crystal  symmetry  case  theory  remark  result
gaseous W(vinyl)F5  -  name: pentafluoro(vinyl)tungsten  G0W0@ωB97X-D3(BJ)//ωB97X-D3(BJ)  not checked against measurements  binding energy of occupied level 1 (counted from the highest, with levels of like energy grouped) 11.2 eV; binding energy of occupied level 2 (counted from the highest, with levels of like energy grouped) 11.9 eV; binding energy of occupied level 3 (counted from the highest, with levels of like energy grouped) 14.6 eV; binding energy of occupied level 4 (counted from the highest, with levels of like energy grouped) 14.8 eV; binding energy of occupied level 5 (counted from the highest, with levels of like energy grouped) 15.0 eV; binding energy of occupied level 6 (counted from the highest, with levels of like energy grouped) 15.6 eV
Ta4N3  I4/mmm  Fe on Ta's site, vacancy-ordered rock-salt structure, the lowest of the inequivalent sites  optB86b-vdW on r²SCAN geometries  not checked against measurements  solution energy (against bulk Fe and bulk Ta) 1.68 eV
amorphous phase of In-Ga-Zn-O with 1:1:4 cation stoichiometry  -  O atom (bonded to 1 In and 3 Zn; 3.54 Å from the defect) at an O vacancy (charge +2; the missing O was bonded to 1 Ga and 3 Zn; nearest metals Ga at 1.8 Å, Zn at 2.0 Å, Zn at 2.3 Å, Zn at 2.5 Å and Ga at 2.9 Å)  HSE06 on r²SCAN geometries  such values missed their lab check; a learned potential made the glass  quadrupole coupling C_Q of ¹⁷O -1.54 MHz
the reaction Rh(C2H4)2(acac)* → Rh(C2H4)2* + acac* on Rh(211) precovered with 5.6 Al per nm²  -  1.78 nm² cell, acac: acetylacetonate  harmonic transition-state theory on rev-vdW-DF2  this method missed its lab check on clean surfaces' barriers; may be too fast, as any rise to the separated fragments isn't counted  log10 of the reaction probability per collision from the gas (300 °C) 0.0
SiHMe3 adsorbed on Si(111), with one Cl on each top Si atom  -  associative (non-dissociative) adsorption at 0.87 nm⁻²  r²SCAN+rVV10  not checked against measurements  adsorption energy (negative if bound) -0.28 eV
N-on-O substitutional defect near the amorphous Al2O3/amorphous InGaZn4O7 heterointerface  -  z = 2.3 Å into a-Al2O3 (z = 0 at interface 1), bonding neighbors: 4 Al  TASK  one site in one model; the glass itself may hold the carrier; includes a wider rearrangement of the stack; not converged with the cell's size; the same calculation in HSE06 missed its lab check  transition level above valence band of amorphous InGaZn4O7 (+4/0) 0.81 eV
N-covered Ge(100) at 12.5 N atoms/nm², starting from the clean p(2×2) buckled-dimer surface  -  cell area 1.28 nm²  r²SCAN+rVV10  a rebuilt layer, which a real surface needn't reach  mean Bader charge before the modification (surface Ge bonded to 2 N of the added atoms) -0.01 e; mean Bader charge after the modification (surface Ge bonded to 2 N of the added atoms) 1.07 e; mean length of the intact back bonds to Ge before the modification (surface Ge bonded to 2 N of the added atoms) 2.465 Å; mean length of the intact back bonds to Ge after the modification (surface Ge bonded to 2 N of the added atoms) 2.478 Å
BN  F-43m  vanadium (V, which isn't a vacancy) on B's site, charge +1, spin 1/2, about D2d symmetry, nucleus: B with 4 N at 1.54 to 1.57 Å, 2.62 Å from the atom with the most spin, mean of 4 alike  DD-PBE0 on HSE06 geometries  -  isotropic ¹¹B hyperfine coupling a -0.10 MHz; axial ¹¹B hyperfine coupling b (A∥ = a + 2b) 1.29 MHz; quadrupole coupling eQVzz/h of ¹¹B 0.58 MHz; net spin on the atom (in its Voronoi cell) 0.000 electrons
O interstitial near SiO2 on both polar faces of Al0.25Ga0.75N  -  0.4 Å into the amorphous SiO2 from interface 2, the N face, (000-1), of Al0.25Ga0.75N against SiO2, bonded to 1 N + 1 Si at charge +1, bonded to 1 Al + 1 Ga + 1 Si at charge -2  DFT-r2SCAN  one site in one model; a metastable level in HSE06; not converged with the cell's size; the same calculation in HSE06 missed its lab check  transition level above valence band of Al0.25Ga0.75N (-1/-2) 2.18 eV
vitreous HfAl2O5  -  one Ne atom, at one cell's bottleneck, in a ring of 2 Al, 2 Hf and 4 O atoms, centred 1.65 Å from the nearest atom of the undisturbed glass, closest contact Ne to Al 2.11 Å  rev-vdW-DF2 on r²SCAN+rVV10 geometries  not checked against measurements; a learned potential made the glass; bonds of the glass change  barrier to permeation (highest point of the easiest path through the glass, relative to the free gas) 2.95 eV; barrier to diffusion (highest point of the easiest path through the glass, relative to the lowest site) 2.24 eV
α-quartz GeO2  P3_121  (Al_Ge–H_i) defect complex, charge 0, C1 symmetry, atom: the defect's Al, with 4 O as neighbours  DFT-r2SCAN  -  on-site force constant (stiffest axis, with all other atoms held) 36.5 eV/Å²; on-site force constant (middle axis, with all other atoms held) 33.5 eV/Å²; on-site force constant (softest axis, with all other atoms held) 15.7 eV/Å²
hexagonal La2O3  P-3m1  N on O's site next to interstitial H, charge +1, spin 1/2, on the O site with 6 La at a mean 2.73 Å, about C1 symmetry, nucleus: La with 6 O at 2.28 to 2.69 Å, 1 H at 2.52 Å and 1 N at 2.91 Å, 2.91 Å from the atom with the most spin  DFT-HSE06  this charge is never the stable one; the isotropic part lacks core polarization  isotropic ¹³⁹La hyperfine coupling a 2.69 MHz; axial ¹³⁹La hyperfine coupling b (A∥ = a + 2b) 11.2 MHz
Ni(CH2CHCH2)2* → Ni(CH2CHCH2)(CH2CHCH)* + H* on the Ni-terminated δ-Ni2Si(100) surface (b < a < c setting) with 4.8 I/nm² preadsorbed  -  A = 1.05 nm²  harmonic transition-state theory on r²SCAN+rVV10//rev-vdW-DF2  the same calculation in rev-vdW-DF2 missed its lab check on clean surfaces' barriers; close to its periodic image, so may depend on the cell's size; may be too fast, as any rise to the separated fragments isn't counted  log10 of the forward rate constant in s⁻¹ (200 °C) 6.0; log10 of the forward rate constant in s⁻¹ (300 °C) 7.1; log10 of the forward rate constant in s⁻¹ (400 °C) 7.8
Cu-Al compound CuAl2  I4/mcm  random substitution of aluminum by indium, 37% of Al sites, equivalent to 24.8 per 100 total lattice sites, no thermal vibrations, isotropic average  r²SCAN + Kubo-Greenwood on PBEsol geometries  -  residual resistivity 5.7 μΩ cm; residual resistivity per defect concentration 0.23 μΩ cm per % of sites
fluorinated α-Al2O3(0001), with 10.2 F per nm²  -  reaction Al(CH3COO)* + F* + CH3COOH(g) → Al(CH3COO)2* + HF(g) at a top Al atom (originally bonded to 3 F and 3 O), in a rebuilt form of the surface, 1.37 nm² cell  HSE06-D3(BJ)//r²SCAN+rVV10  not checked against measurements; the surface has many rebuilt forms, and lower ones may exist  reaction energy of the ligand's uptake -0.61 eV
bare Cu(111) slab  -  surface Cu atom (bonded to 9 Cu, and to 2 C of the adsorbate; 0.1 Å above the adsorbate-free surface's top heavy atom; one of 2 alike) beside intact adsorbed C2H2, θ = 1.14 nm⁻²  RPBE ΔSCF on r²SCAN+rVV10 geometries  -  core-level Cu 2p3/2 binding energy (from the Fermi level, calibrated to one measured line) 932.86 eV; core-level Cu 2p3/2 binding-energy shift (relative to the substrate's own line) 0.05 eV
reaction Ru(Me-amd)2(CO)2* → Ru(Me-amd)2(CO)* + CO* on Ru(0001) precovered with 5.7 NH per nm²  -  1.59 nm² cell, Me-amd: N,N'-dimethylacetamidinate  rev-vdW-DF2  this method missed its lab check on clean surfaces' barriers  activation barrier from the adsorbed reactant 0.22 eV; energy of the transition state relative to the gas-phase reactant -3.14 eV
wurtzite AlN  P63mc  Sb on N's site, charge +1, spin 1/2, about C3v symmetry  DD-PBE0 on HSE06 geometries  -  net spin on all the Al atoms 0.19 electrons; net spin on all the N atoms 0.37 electrons; net spin on all the Sb atoms 0.44 electrons
5-coordinated surface site of FeF3 (01-12)  -  reaction Fe* + 3 F* + 3 CH4(g) → Fe vacancy + Fe(CH3)3(g) + 3 HF(g) at a top Fe atom (originally bonded to 5 F), cell area 1.33 nm²  r²SCAN+rVV10  this method missed its lab check on which materials etch  overall reaction energy per atom removed 9.48 eV
gas-phase reaction Si(CH3)3(OCH3) + SiCl(OSiH3)3 → SiCl(CH3)3 + Si(OCH3)(OSiH3)3  -  second reactant: a molecular model of a chloride; surface modeled: silica  transition-state theory with Eckart tunneling on PW6B95-D3(BJ)//ωB97X-D3(BJ)  not checked against measurements; part of the path wasn't followed, so the barrier may be higher; a lower saddle may exist  log10 of the rate constant in cm³ molecule⁻¹ s⁻¹ (100 °C, high-pressure limit) -30.8; log10 of the rate constant in cm³ molecule⁻¹ s⁻¹ (200 °C, high-pressure limit) -27.9; log10 of the rate constant in cm³ molecule⁻¹ s⁻¹ (300 °C, high-pressure limit) -25.9; log10 of the rate constant in cm³ molecule⁻¹ s⁻¹ (400 °C, high-pressure limit) -24.5
regular O atom near the interface of SiO2 on 4H-SiC(1-100)  -  2.0 Å into the amorphous SiO2 from interface 1, total charge +1, reaction: among the atoms of H in a bond of the channel, a step that breaks C-H and forms O-H  DFT-HSE06  one path at one site in one model; a more direct path may be much lower; the products have a lower arrangement; not checked against measurements  reverse barrier 1.49 eV
luzonite Ga3AlAs4  P-43m  Mo_i, ordered alloy  r²SCAN with HSE06 band edges  a lower state may be missing  highest stable charge 2 e; lowest stable charge 0.00 e
neodymium-doped tetragonal ZrO2 (space group P42/nmc) with Nd on 6.25% of its cation sites and compensating vacancies on 1.56% of its O sites  -  in-plane lattice fixed to the polar phase's (111) plane at -2% biaxial strain, most stable orientation of this phase, one Zr30Nd2O63 special quasirandom structure  HSE06 on r²SCAN+rVV10 geometries  not checked against measurements; 4f levels left out  calculated band gap (counting any defect levels) 5.59 eV
Ru(EtCp)2 adsorbed on Al-terminated RuAl(100) precovered with 13.6 H per nm²  -  A = 1.61 nm²  optB88-vdW//rev-vdW-DF2  the same calculation in rev-vdW-DF2 missed its lab check on clean surfaces; it binds differently on the clean surface  change in adsorption energy from the clean surface (positive if weaker) -0.86 eV